{"compound": "AlCl3 + PH3 dissociation channel of the isolated AlCl3(PH3) molecule", "method": "PBE0-D3(BJ)//ωB97X-D3(BJ)", "remark": "not checked against measurements", "bond dissociation energy at 0 K [eV]": 0.87}
{"compound": "reaction GeBr(g) → Ge(g) + Br(g)", "method": "ωB97M-V//ωB97X-D3(BJ)", "remark": "not checked against measurements; an atom's spin-orbit lowering may be too small", "bond dissociation energy at 0 K [eV]": 3.43}
{"compound": "ZrCl3Br → ZrCl2Br + Cl (gas phase)", "method": "ωB97M-V//ωB97X-D3(BJ)", "remark": "not checked against measurements", "bond dissociation energy at 0 K [eV]": 4.84}
{"compound": "the gas-phase dissociation PtCl(CO) → PtCl + CO", "method": "r2SCAN-D4//ωB97X-D3(BJ)", "remark": "not checked against measurements", "bond dissociation energy at 0 K [eV]": 3.11}
{"compound": "SnH(NH2)2 + NH2 dissociation channel of the isolated SnH(NH2)3 molecule", "method": "PBE0-D3(BJ)//ωB97X-D3(BJ)", "remark": "not checked against measurements", "bond dissociation energy at 0 K [eV]": 3.00}
{"compound": "WFCl → WF + Cl (gas phase)", "method": "PBE0-D3(BJ)//ωB97X-D3(BJ)", "remark": "not checked against measurements; includes a large, rough spin-orbit shift; a ground state's spin is unsure", "bond dissociation energy at 0 K [eV]": 4.57}
{"compound": "gas-phase dissociation BeMe → Be + CH3", "method": "r2SCAN-D4//ωB97X-D3(BJ)", "remark": "not checked against measurements", "bond dissociation energy at 0 K [eV]": 2.38}
{"compound": "gas-phase dissociation SnH2(NMe3) → SnH2 + NMe3", "method": "CCSD(T)//ωB97X-D3(BJ)", "remark": "not checked against measurements", "bond dissociation energy at 0 K [eV]": 1.09}
{"compound": "TaF4(NCO) → TaF3(NCO) + F (gas phase)", "method": "ωB97M-V//ωB97X-D3(BJ)", "remark": "not checked against measurements", "bond dissociation energy at 0 K [eV]": 5.91}
{"compound": "gas-phase dissociation SiH(OEt)2 → SiH(OEt) + OEt", "method": "ωB97M-V//ωB97X-D3(BJ)", "remark": "not checked against measurements; a structure keeps a stray imaginary mode", "bond dissociation energy at 0 K [eV]": 3.11}
{"compound": "SiOCl → SiCl + O (gas phase)", "method": "B2GP-PLYP-D3(BJ)//ωB97X-D3(BJ)", "remark": "not checked against measurements", "bond dissociation energy at 0 K [eV]": 5.60}
{"compound": "the gas-phase dissociation BCl2Br → BClBr + Cl", "method": "r2SCAN-D4//ωB97X-D3(BJ)", "remark": "not checked against measurements", "bond dissociation energy at 0 K [eV]": 4.91}
{"compound": "InH2(NH2) → InH(NH2) + H (gas phase)", "method": "CCSD(T)//ωB97X-D3(BJ)", "remark": "not checked against measurements", "bond dissociation energy at 0 K [eV]": 3.07}
{"compound": "MoH2F → MoHF + H (gas phase)", "method": "CCSD(T)//ωB97X-D3(BJ)", "remark": "not checked against measurements", "bond dissociation energy at 0 K [eV]": 2.56}
{"compound": "gas-phase dissociation PH2(vinyl) → PH(vinyl) + H", "method": "B2GP-PLYP-D3(BJ)//ωB97X-D3(BJ)", "remark": "not checked against measurements", "bond dissociation energy at 0 K [eV]": 3.16}
{"compound": "PClBr2 → PBr2 + Cl (gas phase)", "method": "ωB97M-V//ωB97X-D3(BJ)", "remark": "not checked against measurements", "bond dissociation energy at 0 K [eV]": 3.26}
{"compound": "AlCl(NiPr2) → Al(NiPr2) + Cl (gas phase)", "method": "ωB97M-V//ωB97X-D3(BJ)", "remark": "not checked against measurements", "bond dissociation energy at 0 K [eV]": 3.19}
{"compound": "the gas-phase dissociation HfH2F → HfH2 + F", "method": "r2SCAN-D4//ωB97X-D3(BJ)", "remark": "not checked against measurements; a structure keeps a stray imaginary mode", "bond dissociation energy at 0 K [eV]": 7.19}
{"compound": "C3H6 → CH3CHCH + H (gas phase)", "system": "parent molecule: propene", "method": "CCSD(T)//ωB97X-D3(BJ)", "remark": "not checked against measurements", "bond dissociation energy at 0 K [eV]": 4.73}
{"compound": "the gas-phase dissociation SiF2(NH2) → SiF(NH2) + F", "method": "B2GP-PLYP-D3(BJ)//ωB97X-D3(BJ)", "remark": "not checked against measurements", "bond dissociation energy at 0 K [eV]": 4.54}
{"compound": "gas-phase dissociation SiMeEt → SiMe + C2H5", "method": "r2SCAN-D4//ωB97X-D3(BJ)", "remark": "not checked against measurements", "bond dissociation energy at 0 K [eV]": 2.71}
{"compound": "the gas-phase dissociation AuCl(CNMe) → AuCl + CNMe", "system": "CNMe: methyl isocyanide", "method": "ωB97M-V//ωB97X-D3(BJ)", "remark": "not checked against measurements", "bond dissociation energy at 0 K [eV]": 2.68}
{"compound": "SnCl2I → SnClI + Cl (gas phase)", "method": "PBE0-D3(BJ)//ωB97X-D3(BJ)", "remark": "not checked against measurements", "bond dissociation energy at 0 K [eV]": 2.06}
{"compound": "gas-phase dissociation TaF4(OiPr) → TaF4 + OiPr", "method": "r2SCAN-D4//ωB97X-D3(BJ)", "remark": "not checked against measurements", "bond dissociation energy at 0 K [eV]": 4.64}
{"compound": "gas-phase dissociation AlH2(iPr) → AlH(iPr) + H", "method": "CCSD(T)//ωB97X-D3(BJ)", "remark": "not checked against measurements", "bond dissociation energy at 0 K [eV]": 3.58}
{"compound": "gas-phase dissociation InCl(NEt2) → InCl + NEt2", "method": "ωB97M-V//ωB97X-D3(BJ)", "remark": "not checked against measurements", "bond dissociation energy at 0 K [eV]": 0.54}
{"compound": "gas-phase dissociation Mg(iPr)Cl → Mg(iPr) + Cl", "method": "CCSD(T)//ωB97X-D3(BJ)", "remark": "not checked against measurements", "bond dissociation energy at 0 K [eV]": 4.86}
{"compound": "gas-phase dissociation AlH(NHMe) → AlH + NHMe", "method": "ωB97M-V//ωB97X-D3(BJ)", "remark": "not checked against measurements", "bond dissociation energy at 0 K [eV]": 2.59}
{"compound": "the gas-phase dissociation InCl(OH)2 → In(OH)2 + Cl", "method": "CCSD(T)//ωB97X-D3(BJ)", "remark": "not checked against measurements", "bond dissociation energy at 0 K [eV]": 3.79}
{"compound": "the gas-phase dissociation Se(NMe2)2 → Se(NMe2) + NMe2", "method": "B2GP-PLYP-D3(BJ)//ωB97X-D3(BJ)", "remark": "not checked against measurements", "bond dissociation energy at 0 K [eV]": 1.77}
{"compound": "the gas-phase dissociation InH3(py) → InH2(py) + H", "system": "py: pyridine", "method": "CCSD(T)//ωB97X-D3(BJ)", "remark": "not checked against measurements", "bond dissociation energy at 0 K [eV]": 3.15}
{"compound": "gas-phase dissociation GeEt3Cl → GeEt3 + Cl", "method": "r2SCAN-D4//ωB97X-D3(BJ)", "remark": "not checked against measurements", "bond dissociation energy at 0 K [eV]": 4.46}